Calculated properties

| crystal | space group | system | theory | remark | result |
|---|---|---|---|---|---|
| hexagonal BiK3 | No. 194 | (0001) slab, 16.3 Å film | HSE | - | specific surface energy 0.18 J/m² |
| Hf3Cu4Si2 | P-62m | (10-10) surface, 21.6 Å film | GGA-PBEsol | - | N(E) within ~0.2 eV of EF 0.442 states/eV per atom |
| ordered In0.5Al0.5Bi | No. 122 | - | GGA-PBEsol | - | VRH shear modulus G 18.06 GPa; Hill Young's modulus EH 46.97 GPa; elastic constant C11 55.44 GPa; elastic constant C12 30.94 GPa; elastic constant C13 31.26 GPa; elastic constant C33 55.54 GPa |
| Zn5PtY2 | No. 11 | - | HSE | - | N(E) within ~0.4 eV of EF 0.409 states/eV per atom |
| ordered Zr0.25Ti0.75Se2 | - | sheet | SCAN+rVV10 | - | calculated HOMO-LUMO gap 0.037 eV |
| W2Ca3N6 | No. 139 | - | LDA | - | N(E) within ~0.4 eV of EF 0.099 states/eV per atom |
| Cr3Ti3CN5 | No. 156 | Vac_N^0 center (site 4 of 5), 48-atom cell, from the pure elements | r2SCAN+rVV10 | not the ground state | ΔEf 2.46 eV |
| K2BaMnV2O8 | P-3m1 | neutral Mn-on-V antisite, 28-atom cell | r2SCAN+rVV10 | - | net spin magnetisation per cell 12 Bohr magnetons; maximum atom-resolved spin moment 4.366 Bohr magnetons |
| ordered Ga0.8Al0.2As0.2Sb0.8 | No. 160 | Cd_Al center, 1 in 4 | LDA | - | N(E) within ~0.4 eV of EF 0.139 states/eV per atom |
| WAlO4 | C2/m | (110) surface, 14.5 Å film | LDA | - | ionization energy 5.70 eV |
| GeS2 | No. 43 | (010) slab, 20.7 Å film | GGA-PBEsol | - | specific surface energy 0.26 J/m² |
| RuNiCu2 | R3m | (11-20) surface, 3.9 Å film | HSE03 | doubtful: the cells may be in different spin or electronic states, so their differences needn't come from the stated change | magnetic moment 0.61 μB/atom |
| Ti3GeC | No. 63 | - | r2SCAN+SOC | - | calculated E_gap 0.00 eV |
| NiCuO2 | - | (100) film, about 7 Å thick (on the ordered crystal's own axes), with Li for the outermost Cu | GGA-PBEsol | - | N(E) within ~0.2 eV of EF 0.502 states/eV per atom; spin polarisation of the electronic states near the Fermi level -62.46 %; maximum atom-resolved spin moment 0.293 Bohr magnetons |
| Pd9MnTi2 | No. 123 | B_i^0 center, 48-atom cell | GGA-PBEsol | - | N(E) within ~0.4 eV of EF 0.389 states/eV per atom; spin polarisation of the electronic states near the Fermi level 21.48 %; net spin magnetisation per cell 17.29 Bohr magnetons; maximum atom-resolved spin moment 3.981 Bohr magnetons |
| Sr2CaGa2Ge2 | Immm | (010) surface, 9.2 Å film | HSE | - | calculated E_gap 0.00 eV |